Computed values

the reaction CH3C(O)O* → CH2C(O)O* + H* on Ru(0001) was studied in optB88-vdW//rev-vdW-DF2 (remark: the same calculation in rev-vdW-DF2 missed its lab check), where its energy barrier for the surface reaction from the adsorbed initial state equals 0.95 eV.
A substitutional Ag dopant in diamond-cubic Ge [Fd-3m] (net spin 2 μB at charge -1 and 1 μB at charge -2) was studied in HSE06 (remark: the spin is unsure; other motions may carry the capture; such barriers missed their lab check, and real ones can be far lower), where its Marcus-theory energy barrier to hole capture, initial charge -2 equals 0.70 eV.
A H–B defect pair (H_i–B_Mg) in periclase (MgO) (charge 0, C3v symmetry, local vibrational mode: the 2nd highest of 4, a bend or wag of H across its bond to B, 2-fold degenerate) was studied in r²SCAN, where its H→D isotope shift of the defect's harmonic vibrational frequency equals -320.7 1/cm and its harmonic frequency ratio r = ω(H)/ω(D) for deuterium substitution of the defect's hydrogen equals 1.358.
the aqueous equilibrium [Ir(H2O)6]³⁺ + Cl⁻ ⇌ [IrCl(H2O)5]²⁺ + H2O was studied in r2SCAN-D4/SMD//B3LYP-D4 with no outer waters (remark: the same calculation in ωB97M-V/SMD missed its lab check; the method's mean absolute error on like measurements is 8.8 log units; a structure keeps a stray imaginary mode), where its log10 of the association constant at 25 °C equals 17.6.
C atoms randomly occupying interstitial sites in tetragonal Al2Cu [I4/mcm] (11.9 per 100 lattice sites, atoms at rest, averaged over directions) was studied in LDA + Kubo-Greenwood on PBEsol geometries (remark: not checked against measurements), where its residual (zero-temperature) resistivity equals 103 μΩ·cm and its ρ_res/c (c = defect concentration) equals 8.7 μΩ cm per % of sites.
the reaction MoHCp(CO)3(g) + 5 HCOOH(g) → Mo(s) + 13 CO(g) + 8 H2(g) was studied in ωB97M(2) with measured sublimation enthalpies (remark: the same calculation in ωB97M-V missed its lab check), where its enthalpy change of the reaction at 298 K equals 8.64 eV.
Within r2SCAN with semicore states, an O atom (bonded to 2 In and 2 Ga at 1.91 to 2.27 Å) in a-InGaO (In:Ga = 3:1) (defect-free, quenched sample 1) (remark: such values missed their lab check; a learned potential made the glass) is found to have a ¹⁷O C_Q of -2.16 MHz.
Within r2SCAN + T-matrix and Boltzmann transport, Ni on C's site in C [Fd-3m] (charge +1, 1 unpaired electron, no free-carrier scattering, 1e20 defects/cm³, 300 K, relaxation-time approximation) (remark: this method missed its lab check on dopants that give free carriers; leaves out scattering by the defect's spin or reorientation; rough, as its spin state depends on the k-points; rough, as a distortion around the defect is nearly unstable) is found to have a cut-off frequency below which phonon modes account for 50% of the lattice heat conduction of 17 THz and a phonon MFP at 50% thermal conductivity accumulation of 69 nm.
the S–Zn pair (neutral atoms, isolated) (lowest electronic state found, positive if the Zn end is positive) was studied in scalar-relativistic r2SCAN, where its dipole moment at R = 1.1 Å equals 1.59 D, its dipole moment at R = 1.2 Å equals 2.07 D, its dipole moment at R = 1.3 Å equals 2.55 D, its dipole moment at R = 1.4 Å equals 3.01 D, its dipole moment at R = 1.5 Å equals 3.45 D and its dipole moment at R = 1.6 Å equals 3.84 D.
Within r²SCAN, a Zn atom (bonded to 4 O; 3.35 Å from the defect) at interstitial H (charge -1; as H on metal; nearest metals Zn at 1.7 Å, In at 2.0 Å, In at 2.6 Å, Zn at 3.0 Å and Ga at 3.1 Å) in a-InGaZnO (In:Ga:Zn = 5:1:6) (remark: not checked against measurements; a learned potential made the glass; usually not the lowest form at this charge; without the cell's charged background, about 0.2 eV higher per unit of positive charge; with the core hole its sign may differ) is found to have a Zn 1s XPS binding energy shift (initial-state approximation) referenced to the mean of all Zn sites in the defect-free film of 0.17 eV and an initial-state zinc 1s core-electron binding energy minus that of the same atom without the defect of -0.14 eV.
CCHCHCCHO* dissociation to CHCCHCHC* + O* at the (211) surface of rhodium was studied in RPBE//rev-vdW-DF2, where its energy barrier for the surface reaction from the adsorbed initial state equals 1.09 eV.
Within rev-vdW-DF2//r2SCAN+rVV10, the removal of one surface atom as AlCl3(g) on AlN(10-10), with one NH2 on each top Al and one H on each top N, after replacing 4.3 NH2 per nm² by Cl (0.93 nm² cell) (remark: not checked against measurements; an upper bound) is found to have a lowest removal energy found among the sites, with any ligands supplied by the surface of 7.67 eV.
the fourth transition state in the aqueous cleavage of the Si-N bond of Si(NH2)2(OH)-NHSiH3 (a cluster model of silicon nitride) by water (helped by NH3) (3 further explicit waters, etchant at 1 mol/L, associative path; at this point: H transfer) was studied in B3LYP-D4/C-PCM, where its Si–N(leaving group) distance equals 2.067 Å and its magnitude of the imaginary wavenumber equals 657 1/cm.
the 180° domain boundary on (31-40) in wurtzite CdS (an IDB* with a kink every 3½ cells, whose step moves those kinks) was studied in HSE06 on r2SCAN+rVV10 geometries (remark: not checked against measurements), where its σDW equals 104.7 mJ/m² and its barrier to domain-wall propagation by one step, whole wall moving together equals 45.7 mJ/m².
The band of the Mo-O stretch of OH bonded to Mo (mixed with the motion of the slab's own bonds; one mode per cell) at the reacting site after the step O-MoCl4* + H2O → O-MoCl3(OH)* + HCl (earlier: MoCl5 binds at O-H and loses Cl as HCl) on α-cristobalite SiO2(101) with a single-silanol density of 4.9 nm⁻² (1.6 nm² cell) was studied in rev-vdW-DF2 (remark: not checked against measurements; the product may have lower forms; less sure, as it couples to atoms that were held), where its absolute IR intensity A per cell (E-field perpendicular to the surface) equals 6.1 km/mol.
Hf-site Bi in monoclinic HfO2 (charge -1, atom: Hf with 7 O at 1.99 to 2.25 Å, 3.9 Å from the defect) was studied in r²SCAN, where its ground-state q_Bader(Hf) equals 2.63 e and its Bader charge difference Δq of Hf (defective minus pristine crystal) equals -0.02 e.
Within ωB97M-V//ωB97X-D3(BJ), gaseous Sn(NH2)2 (name: diamidotin) is found to have a N 2p character of the vertically ionized orbital of 99 % and a r.m.s. radius of the orbital that loses an electron on vertical ionisation of 1.8 Å.
dissociative ionization of gaseous MoBr4 into MoBr3 + Br⁺ + 2 e⁻ by electron impact was studied in CCSD(T)//ωB97X-D3(BJ) (remark: not checked against measurements), where its 0 K thermochemical threshold energy equals 14.48 eV.
Within r2SCAN+rVV10, Si-doped layered hexagonal Al0.75Sc0.25N with charge-compensating cation vacancies (Si on 12.5%, vacancies on 4.17% of cation sites), layers held flat (stress-free, one quasi-random Al28Sc12Si6N48 cell) is found to have a Q_Bader(Al), mean of 2.51 e, a Q_Bader(Si), mean of 3.13 e, a Q_Bader(Sc), mean of 1.89 e and a Q_Bader(N), mean of -2.33 e.
an m-Hf0.5Zr0.5O2 (001) slab in vacuum (P21/c, 5 cation layers) (Hf and Zr in alternate planes, bare) was studied in r2SCAN+rVV10 (remark: not checked against measurements; the k-mesh can miss a band edge), where its bulk-based electron affinity of the surface with the higher vacuum level equals 3.40 eV and its electron affinity χ of the lower-E_vac face, referenced to the bulk conduction band minimum equals 3.34 eV.
the aqueous cleavage of the Ga-As bond of GaCl2(H2O)-AsH2 (a cluster model of GaAs) by water (3 further explicit waters, in pure water, hydrolysis) was studied in ωB97M-V/SMD//B3LYP-D4 (remark: this method missed its lab check; the metal has fewer neighbors than in many solids, so may react far more easily than its film; the metal may hold too few waters; ωB97M-V's barriers on metals are below measured ones), where its gas-phase ΔEel part of the activation Gibbs energy at 25 °C equals 64.0 kJ mol⁻¹, its contribution of implicit solvation to the free energy of activation at 25 °C equals 10.0 kJ mol⁻¹, its zero-point energy contribution to the Gibbs free energy of activation at 25 °C equals -11.1 kJ mol⁻¹, its thermal enthalpy component of the free energy barrier at 25 °C equals -3.9 kJ mol⁻¹ and its entropic component of the activation free energy (−TΔS, 25 °C) equals 9.0 kJ mol⁻¹.
Within r2SCAN+rVV10, the short-circuited W(110)/Pca2_1-Hf0.5Zr0.5O2(001)/W(110) heterostructure (8 cation planes thick, ordered alloy, bcc W strained to fit the film, abrupt single-domain model, polarization counted from cubic fluorite, with 1/2 F added for each outermost cation at its top interface, polarized toward the top interface) (remark: not checked against measurements) is found to have a normalized out-of-plane polarization P/P_bulk in the middle of the film of 110 %.
Within HSE06, Al–Y co-doped polar o-phase Hf0.5Zr0.5O2 (Pca2_1) with Al on 6.25% and Y on 6.25% of cation sites, compensated by vacancies on 3.12% of O sites (stress-free, one quasi-random Hf14Zr14Al2Y2O62 cell, single domain, axis 1 the long one and 3 along the polarization as counted from fluorite) (remark: not checked against measurements) is found to have a clamped-film piezoelectric coefficient d33,f along c of -4.73 pm/V.
the reaction Ni(tmeda)Cl* → Ni(tmeda)* + Cl* on Ni-terminated δ-Ni2Si(100) (axes b < a < c) (tmeda: tetramethylethylenediamine) was studied in r2SCAN+rVV10//rev-vdW-DF2 (remark: the same calculation in rev-vdW-DF2 missed its lab check), where its energy barrier for the surface reaction from the adsorbed initial state equals 0.01 eV.